Crystal; Space group; Case; Method; Reflectance at 589 nm [%]; Refractive index at a wavelength of 589 nm; Extinction coefficient at 589 nm; Refractive index at a wavelength of 193 nm; Extinction coefficient at 193 nm
α-silver aluminate; -; tellurium substitutional on silver, 14.3% Te doping; DFT (PBEsol); 20.86; 2.644; 0.294; 1.356; 0.921
TiNi₂Al; Fm3̄m; -; r2SCAN meta-GGA; 47.20; 3.982; 2.313; 1.465; 1.962